DFT results

When gaseous ScCp2(NEt2) is calculated with PBE0-D3(BJ), the dipole moment μ is 0.51 D, the energy of the highest-lying occupied molecular orbital is -5.60 eV, the theoretical H-L gap is 4.40 eV, the E_ZPVE is 809.0 kJ mol⁻¹, the standard entropy S° at 298 K is 532 J/(mol K) and the strongest infrared absorption peak, harmonic wavenumber is 802 cm-1. We ran transition-state theory on rev-vdW-DF2//r2SCAN+rVV10 on bis(2,4-dimethylpentadienyl)ruthenium adsorbed on SiOCH, modeled as methylated amorphous SiO2 with 2.8 Si-CH3 and 1.4 OH per nm² (cell footprint 1.45 nm²) (remark: not checked against measurements; one patch of a glass that a learned potential made; the slab may have a lower form) and found that its Arrhenius desorption activation energy of the intact molecule at 250 °C is 0.65 eV, its log10(k_des/s⁻¹) for molecular desorption at 150 °C is 10.3, its log10(k_des/s⁻¹) for molecular desorption at 250 °C is 11.8 and its log10(k_des/s⁻¹) for molecular desorption at 350 °C is 12.8. We ran rev-vdW-DF2 on the reaction C2H4* → 2 CH2* on Ni-terminated δ-Ni2Si(100) (axes b < a < c) and found that its C–C distance at the transition state (breaking bond) is 2.07 Å, its TS imaginary mode frequency with a frozen slab (absolute value) is 442 cm-1, its transition-state net Bader charge of the adsorbate is -1.01 e and its change in forward activation energy on including zero-point energy is -0.13 eV. We ran DFT (r2SCAN) on Cl-doped Σ5 (210)[001] symmetric tilt grain boundary of bcc Mo (0.89 nm² per solute atom) (remark: only its sign was checked against measurements) and found that its change in ideal work of separation per segregant atom, Rice-Wang thermodynamic model, segregant remaining at its as-fractured site (negative if embrittling) is -3.87 eV and its ΔW_sep per unit area, no solute redistribution after cleavage is -0.70 J m-2. We ran r2SCAN + harmonic transition-state theory on an O vacancy near the interface of amorphous HfO2 on amorphous In3GaZn2O8 (0.5 Å into the amorphous In3GaZn2O8 from interface 1, total charge +1, reaction: H in the O vacancy → the vacancy + H on a nearby anion) (remark: one path at one site in one model; only H's modes are counted; no tunnelling; not checked against measurements) and found that its hydrogen/deuterium rate ratio of the forward reaction at 125 °C is 1.9 and its hydrogen/deuterium rate ratio of the forward reaction at 400 °C is 1.6. We ran HSE06 on r2SCAN geometries on an In atom (bonded to 5 O; 2.64 Å from the defect) at interstitial H (charge +1; as a hydroxyl; nearest metals In at 2.6 Å, Zn at 2.7 Å, Zn at 2.7 Å, Zn at 2.7 Å and Ga at 3.3 Å) in low-density non-crystalline InGaZnO4 (mass density 5.24 g/cm³) (remark: such values missed their lab check, which had only other elements; a learned potential made the glass) and found that its ¹¹⁵In NMR quadrupolar coupling parameter C_Q is 223 MHz. When a molybdenum interstitial in B1 N1 in F-43m, cubic (optimal growth conditions for doping, Mo at 0 eV on a chemical-potential scale where the pure element is 0) is calculated with r2SCAN with HSE06 band edges (remark: a lower state may be missing; an unsure finite-size correction; not checked against measurements), the defect formation energy ΔHD,q (q = +4, EF = EV) is 12.14 eV, the defect formation energy ΔHD,q (q = +3, EF = EV) is 12.04 eV and the defect formation energy ΔHD,q (q = +2, EF = EV) is 13.71 eV. We ran a mean-field microkinetic model on rev-vdW-DF2 (worse than guessing on published processes) on thermal ALD of TiSi2 on Si-terminated C54-TiSi2(111) from Ti(N(CH3)2)2Cl2, then SiHCl3, then H2 (doses: 10 Pa for 2 s then 100 Pa for 10 s then 100 Pa for 10 s, with 5 s purges) (remark: this model missed its lab check; growth from the precursor alone may be false; the model has no sink for the precursor's carbon, so any that stays limits growth; saturation is unsure, as dense layers rebuild the surface; no growth of TiSi2, with solid TiC favoured; that may be false, as this functional puts deposition too far uphill) and found that its net Si GPC at 200 °C is -0.068 atoms/nm² and its net Ti GPC at 200 °C is -0.034 atoms/nm². We ran ωB97M-V/C-PCM//B3LYP-D4 on Si–Ge oxidation by HO2⁻(aq) in SiGe modeled as the SiH(GeH3)(SiH3)-GeH3 cluster (stepwise oxidative pathway, 1 M etchant, 3 added explicit waters) (remark: this method missed its lab check) and found that its Gibbs free energy of the reactant complex relative to the separated reactants at 25 °C is 30.7 kJ mol⁻¹, its free energy of the Si–O bond-forming transition state TS1 relative to the isolated reactants at 25 °C is 27.9 kJ mol⁻¹, its free energy of the adduct intermediate relative to the isolated reactants at 25 °C is 6.2 kJ mol⁻¹, its G_rel of TS2 (Ge–O formation, Si–Ge and O–O scission, 25 °C, zero at isolated reactants) is 44.7 kJ mol⁻¹ and its ΔG(separated reactants → product complex) at 25 °C is -405.9 kJ mol⁻¹. We ran ωB97M-V//ωB97X-D3(BJ) on gaseous Ti(SH)4 (name: tetrakis(sulfanyl)titanium) (remark: not checked against measurements; unsure, as CCSD(T) disagrees) and found that its EA (adiabatic) is 2.70 eV and its vertical photodetachment energy of the anion is 3.09 eV. We ran DFT (r2SCAN) on Hf on Si's site next to Si on N's site in beta-Si3N4 in P63/m (charge +4, Cs symmetry, local vibrational mode: the 2nd highest of 4 found about its light atoms, mostly of atoms other than the defect's Si, in a phonon gap) (remark: its lab check passed, but had no case like this; further local modes may be missing) and found that its change in harmonic wavenumber when the defect's silicon-28 atom is replaced by silicon-30 is -0.6 cm-1. We ran HSE06 on r2SCAN+rVV10 geometries on Zn/Ti co-doped zinc-blende AlN (4.17% Zn and 4.17% Ti, as fractions of cation sites) (fully relaxed Al44Zn2Ti2N48 supercell, one special quasi-random structure) (remark: not checked against measurements) and found that its energy referenced to the wurtzite polymorph is 60.4 meV per formula unit. We ran DFT (r2SCAN) on N at the coincidence interface of Ru(0001) with O-terminated α-quartz SiO2(0001) (most stable interstitial site, one solute atom per 0.82 nm², matched at 13:4 surface cells, rotated by 13.9°, SiO2 strained by -0.9% and -0.9%) (remark: not checked against measurements; an idealized interface, with no sites tried inside the SiO2) and found that its E_seg vs. interstitial solute in bulk Ru (E_seg < 0: segregation favored) is -1.93 eV. We ran ωB97M-V//ωB97X-D3(BJ) on the gas-phase dissociative ionization e⁻ + SiCl2(NEt2) → SiCl2⁺ + NEt2 + 2 e⁻ (remark: not checked against measurements) and found that its 0 K thermochemical limit for the reaction is 11.72 eV. We ran optB88-vdW on rev-vdW-DF2 geometries on an ordered monolayer of the phosphonic acid C2H7O3P (R-PO(OH)2 → RPO3H* + ½ H2, R = ethyl) on bare Ru(0001) (4.54 molecules per nm², 2 per cell) (remark: this kind of calculation missed its lab check; such changes were mostly too negative; noisy by about 0.05 eV) and found that its work-function modification Δϕ due to the coating is -2.70 eV. When the etch step (*Si)2(*SiH)SiH + I(g) → (*Si)2(*SiH)Si• + HI(g) (I• taking H) on Si(100)-2×1 with the dangling bond of every dimer atom saturated by one H (computational cell spanning 1.18 nm² in the surface plane) is calculated with r2SCAN+rVV10 (remark: the saddle covers only part of the step; so low a frequency is only rough), the lower bound on the wavenumber of the unstable (imaginary) mode at the TS is 35 cm-1. When thermal ALD of CoSi on Co/Si-terminated CoSi(100) using Co(CH2CHCH2)(CO)3, SiH4 and H2 in sequence (doses: 10 Pa for 2 s then 100 Pa for 10 s then 100 Pa for 10 s, with 5 s purges) is calculated with a mean-field microkinetic model on rev-vdW-DF2 (worse than guessing on published processes) (remark: this model missed its lab check; growth from the precursor alone may be false; the model has no sink for the precursor's carbon, so any that stays limits growth; unlimited, CVD-like growth from an endless supply of gas, off the film's composition, with solid C favoured; the amount may depend on the film's assumed reach), the net Co GPC at 400 °C is 9.6 atoms/nm² and the net Si GPC at 400 °C is 19 atoms/nm². We ran RPBE-D3//r2SCAN+rVV10 on EtCOOH adsorbed on amorphous HfO2 with 6.7 OH per nm² (adsorbed as the whole molecule, 0.84 per square nanometre) (remark: not checked against measurements; one small patch, and a learned potential made the glass) and found that its energy of adsorption, negative when adsorption is favorable is -1.16 eV. We ran optB88-vdW//rev-vdW-DF2 on an adlayer of atomic H on Al/Sc-terminated Al3Sc(111) (1.16 nm² cell) (remark: not checked against measurements) and found that its mean energy of formation per adsorbate from H2(g) at 0.9 per nm² is -0.43 eV, its mean energy of formation per adsorbate from H2(g) at 3.4 per nm² is -0.40 eV, its mean energy of formation per adsorbate from H2(g) at 6.9 per nm² is -0.34 eV, its mean energy of formation per adsorbate from H2(g) at 10.3 per nm² is -0.27 eV, its mean energy of formation per adsorbate from H2(g) at 13.8 per nm² is -0.22 eV and its mean energy of formation per adsorbate from H2(g) at 17.2 per nm² is -0.12 eV. When MoO2Cl2 adsorbed on a full inhibitor layer of butylphosphonic acid (bound by BuPO3H2 → PC4H10O3* + ½ H2; 5.4 per nm²), less one molecule per cell, on bare W(110) surface (cell footprint 1.48 nm²) is calculated with optB88-vdW//r2SCAN+rVV10 (remark: not checked against measurements; it binds more strongly between the inhibitors; the adsorbed precursor is ionized, so this holds only at about one per cell; the reference layer relaxed to a lower form), the ΔE_ads for the molecularly adsorbed state (negative = stable) is -1.45 eV. We ran r2SCAN with HSE06 band edges on interstitial Pd in wurtzite AlN in P63mc (remark: a lower state may be missing) and found that its zero-phonon line (ZPL) for electron capture at q = +1 is 3.68 eV, its relaxation energy for electron capture in charge state +1 is 0.78 eV, its average phonon energy for electron capture in charge state +1 is 73 meV, its S (Huang–Rhys, lower bound) for e⁻ capture at q = +1 is 10.7, its classical barrier for nonradiative electron capture in the +1 charge state is 2.67 eV and its luminescence band width at room temperature for capture of an electron by the defect with charge +1 is 0.60 eV. We ran PBE0-D3(BJ) on the gas-phase reaction ZrEtCl3 → ZrCl3 + Et and found that its R(Zr-C_LG) in the reactant, LG = leaving group is 2.172 Å, its Σ(Wiberg-Mayer bond orders) to the leaving ligand is 0.92, its relaxed stretching force constant of the bond being broken is 201 N/m, its net Bader charge on the leaving group in the reactant is -0.42 e and its unrelaxed electronic dissociation energy is 320 kJ mol⁻¹. We ran transition-state theory on r2SCAN+rVV10 on a single Au atom adsorbed on clean orthorhombic NiSi(010) (Pnma axes, b shortest) (remark: this method missed its lab check on barriers; the thin slab distorts; the surface is metastable, as it has a lower form) and found that its single-path hopping rate in the most favorable direction at 25 °C is 3.1e+09 s⁻¹, its single-path hopping rate in the most favorable direction at 100 °C is 1.1e+10 s⁻¹ and its single-path hopping rate in the most favorable direction at 250 °C is 4.6e+10 s⁻¹. We ran HSE06-D3(BJ)//r2SCAN+rVV10 on the ligand transfer O* + Hhfac → O-H* + hfac*, which hands hfac to a top Al atom (originally bonded to 3 O) on adsorbate-free α-Al2O3(0001) (simulation cell with a 1.37 nm² cross-section parallel to the surface) (remark: not checked against measurements) and found that its reaction energy referenced to the separated reactants is -2.00 eV and its reaction energy (from the separated reactants to the product, in the surface's lowest form found) is -3.02 eV.